AuAl2 [Fm-3m], free-standing (110) nanofilm (thickness 2.34 nm), 11 atomic layers; PBEsol on rescaled r²SCAN geometries (remark: not checked against measurements); energy ΔE above the bulk crystalline phase (T = 0 K) 0.129 eV/atom; excess energy normalized by the nominal surface area at 0 K 1.34 J/m2
hexagonal InN, indium-site carbon (C_{In}), charge +1, C relaxed off the site; DFT (PBEsol) (remark: from a small supercell, whose images affect the defect strongly; the host's gap nearly or wholly closes in this functional); on-site spring constant k_min of carbon in the most compliant direction 17.5 eV/Å²; C self-force constant in the principal direction of intermediate stiffness 32.8 eV/Å²; on-site force constant of C along the stiffest direction 34.9 eV/Å²
Zn0.67Mg0.33O (wurtzite), Ti content 4.17% of cation sites, compensating cation vacancies 4.17% of cation sites, stress-free, one quasi-random Zn28Mg16Ti2O48 cell; r²SCAN+rVV10; mass density ρ 4.607 g/cm^3
SiO2(101) (α-cristobalite, 4.9 single silanols/nm²), band of the bend of OH bonded to Si (mixed with the Si-O stretch of OH bonded to Si; motion of the slab's own bonds; the higher in wavenumber of 2 such; one mode per cell) at the reacting site before the step O-HfCl3* + Me2NNH2 → O-HfCl2(NHNMe2)* + HCl (earlier: HfCl4 binds at O-H and loses Cl as HCl), 1.6 nm² cell; DFT (PBEsol) (remark: such values missed their lab check in r2SCAN+rVV10); harm. freq. 968 cm⁻¹
nitrogen on the oxygen site near the interface of a-SiO2 on a-InGaZnO4, 1.3 Å into the amorphous InGaZnO4 from interface 1; TASK (remark: one site in one model; the glass itself may hold the carrier; includes a wider rearrangement of the stack; a lower state of another sort isn't counted; an unsure charge correction; its depth differs with its charge; the same calculation in HSE06 missed its lab check); thermodynamic charge-state transition energy (+5/+3) measured from the valence band top of amorphous InGaZnO4 0.93 eV
wurtzite ZnO [P6_3mc], zinc-site copper paired with oxygen-site nitrogen (Cu_{Zn}–N_{O}), charge -1, spin 1/2, about C3v symmetry, nucleus: Zn with 1 N at 1.92 Å and 3 O at 2.01 to 2.03 Å, 3.09 Å from the atom with the most spin, mean of 3 alike; HSE06 hybrid DFT; quadrupole coupling constant of ⁶⁷Zn -24.6 MHz; quadrupole asymmetry parameter 0.26; local spin population from Voronoi analysis 0.007 electrons; s-projected spin magnetization within the atom's PAW sphere -0.001 electrons; d-orbital spin population in the atom's PAW sphere 0.005 electrons
4H-SiC, silicon-site arsenic paired with carbon-site boron (As_{Si}–B_{C}), on the quasi-cubic site of C and the quasi-cubic site of Si, net spin 1 μB at charge +1 and 0 μB at charge 0; HSE06 hybrid DFT (remark: such values missed their lab check); photoluminescence linewidth at 0 K for recombination of a conduction-band electron with the defect in charge state +1 0.41 eV
fluorinated α-Al2O3(1-102), with 8.2 terminal F and 8.2 bridging F per nm², band of the Al-F stretch of F bonded to Al (the higher in wavenumber of 2 such; one mode per cell), 1.2 nm² cell; rev-vdW-DF2 (remark: such values missed their lab check in r2SCAN+rVV10); harm. freq. 913 cm⁻¹
MgZn3Se4 [P-43m], sodium in an interstitial position (Na_{i}), an ordered alloy; HSE06 + a hydrogenic model with r²SCAN's band mass (remark: a lower state may be missing; the host's gap may be too narrow; this method missed its lab check); (+/0) thermodynamic transition level above the valence band edge 2.61 eV; (+/0) thermodynamic transition level below the conduction band edge 0.03 eV
adsorbed Cl atom on the Si-terminated NbSi2(10-12) surface precovered with 13.7 O atoms/nm², 1.53 nm² cell; r²SCAN+rVV10//rev-vdW-DF2 (remark: the same calculation in rev-vdW-DF2 missed its lab check on clean surfaces; the surface itself rearranges; the layer rearranges into a lower form than its reference; the layer has a lower arrangement that the search missed; may include a further rebuilding of the surface); adsorption energy ΔE_ads (exothermic negative) -4.49 eV
Ruddlesden-Popper-type Sr4Ti3O10 with lead substituting for 4 of the strontium atoms in 2 formula units, lowest arrangement found, stress-free, space group P1; r²SCAN+rVV10 (remark: not checked against measurements; its symmetry isn't settled); VBM O fraction 0.76; VBM Pb fraction 0.22; normalised weight w_Ti at the conduction band edge 0.90; normalised weight w_O at the conduction band edge 0.08
amorphous oxide with a metal composition of In:Ga:Zn = 1:1:2, O atom (bonded to 3 In and 1 Zn; 3.55 Å from the defect) at an O vacancy with one H 3.7 Å away (charge -1; as H on metal; the missing O was bonded to 2 Ga and 1 Zn; the metals nearest to the vacant site are Zn at 1.4 Å, In at 1.9 Å, Zn at 2.3 Å, Ga at 3.0 Å and Zn at 3.3 Å); HSE06 on r²SCAN geometries (remark: such values missed their lab check; a learned potential made the glass; metals trap two of the electrons, and in HSE06 such forms are almost never as stable as charge +1); C_Q(¹⁷O) 1.62 MHz
amorphous oxide with a metal composition of In:Ga:Zn = 3:1:1, Zn atom (bonded to 4 O; 3.15 Å from the defect) at an O vacancy (charge +2; the missing O was bonded to 2 In, 1 Ga and 1 Zn; nearest metals Zn at 2.3 Å, In at 2.5 Å, In at 2.7 Å, Ga at 2.9 Å and In at 3.1 Å); r2SCAN meta-GGA (remark: not checked against measurements; a learned potential made the glass; without the cell's charged background, about 0.2 eV higher per unit of positive charge; with the core hole its sign may differ); initial-state zinc 1s core-electron binding energy minus its mean value in the film without defects -0.32 eV; ΔEB(Zn 1s, initial state) with respect to the same site in the defect-free cell 0.18 eV
reactant complex of the gas-phase ligand exchange Ti(CH3)Cl3 + Al(N(CH3)2)3 → Ti(N(CH3)2)Cl3 + Al(N(CH3)2)2(CH3), singlet; PBE0-D3(BJ)//ωB97X-D3(BJ) (remark: not checked against measurements); enthalpy at 298 K with respect to the infinitely separated reactants -124.9 kJ mol⁻¹
baddeleyite-type HfO2, hafnium-site tin paired with hafnium-site strontium (Sn_{Hf}–Sr_{Hf}), charge -2, atom: Sr with 7 O at 2.29 to 2.49 Å, part of the defect; HSE06 ΔSCF on r²SCAN geometries (remark: such values missed their lab check, which had only other elements); Sr 3d BE shift referenced to the strontium-on-hafnium defect with charge -2 0.12 eV
β-Si3N4(0001) with surface densities of 6.0 nm⁻² for NH2 and 6.0 nm⁻² for NH, band of the Si-N stretch of NH bonded to Hf and Si (mixed with the rock of NH2 bonded to Si; one mode per cell) at the reacting site after the step N-H* + HfCp(NMe2)3 → N-Hf(C5H5)(NMe2)2* + HNMe2, 1.5 nm² cell; DFT (PBEsol) (remark: such values missed their lab check in r2SCAN+rVV10; the product may have lower forms); harm. freq. 877 cm⁻¹
In3AlAs4 [P-43m], aluminum-site platinum (Pt_{Al}), an ordered alloy; DD-RSH-CAM (remark: spin-orbit coupling matters here, and is left out; less sure for a partly filled d or f shell; a charge may not be stable; a lower state may be missing); (2+/+) thermodynamic transition level above the valence band edge 0.04 eV; (2+/+) thermodynamic transition level below the conduction band edge 1.12 eV
gas-phase oxidative addition Ir(EtCp)(CO) + CH4 → IrH(EtCp)(CH3)(CO); ωB97X-D3(BJ); product C-H distance for the bond that was broken 2.40 Å; residual C···H Mayer bond order in the product after cleavage of that bond 0.03; length of the newly formed Ir–C bond in the product 2.10 Å; Ir–C Mayer bond order in the product (new bond) 0.91; length of the newly formed Ir–H bond in the product 1.58 Å; Ir–H Mayer bond order in the product (new bond) 0.88
SiO2 on Si(001), model 3, Si dangling bond (backed by three Si, a centre of the Pb family) with added S near the interface, 0.9 Å into the Si from interface 1; r2SCAN meta-GGA (remark: one site in one model; shallow levels aren't counted; a lower structure may be missing; the passivant also bonds to other atoms; its rebonding leaves an atom further out short of a bond); charge state of lowest formation energy with EF at the silicon valence band edge 1 e; defect charge state with the Fermi level at the Si conduction band edge 0.00 e
cubic Y2O3 [Ia-3], yttrium-site zirconium paired with hydrogen in an interstitial position (Zr_{Y}–H_{i}), charge 0, C1 symmetry, local vibrational mode: the 3rd highest of 3; HSE06 at r²SCAN's lattice; harm. freq. 945 cm⁻¹
monoclinic ZrO2, zirconium-site titanium paired with an oxygen vacancy defect (Ti_{Zr}–v_{O}), charge +1, spin 1/2, on the O site with 3 Zr at a mean 2.09 Å, about C1 symmetry, nucleus: O with 1 Ti at 1.95 Å and 2 Zr at 2.11 to 2.17 Å, 1.95 Å from the atom with the most spin; PBEsol on HSE06 geometries (remark: the sign means little, as η is near 1); electric quadrupole interaction constant eQV_zz/h of O-17 -1.26 MHz
the reaction CNH2* → NH2* + C* on Al-terminated NiAl(100); optB88-vdW//rev-vdW-DF2 (remark: the same calculation in rev-vdW-DF2 missed its lab check); Ea from the adsorbed reactant 0.41 eV
Li-doped zincblende ZnO (4.17% cation substitution) with charge-compensating vacancies on 2.08% of the O sites, stress-free, one quasi-random Zn46Li2O47 cell; r²SCAN+rVV10 (remark: not checked against measurements); energy above the wurtzite phase 17.6 meV per formula unit
RhSi [Pnma], freestanding [100]-oriented nanowire, 0.61 nm in diameter,, 12 atoms per repeat, as Rh6Si6, 300 K, current along the wire; r2SCAN meta-GGA (remark: not checked against measurements; magnetic here, unlike the bulk, perhaps spuriously; functionals differ widely on its moments; another spin state competes); ballistic conductance Gb 2.09 G₀; Sharvin conductance per unit cross section GSh/A 0.547 ×10¹⁵ S/m²; ratio of ballistic conductance per cross-sectional area to that of the bulk 4.68; σ/σ_bulk (same constant τ) 10.5; percentage of ballistic conductance carried by majority-spin electrons 49 %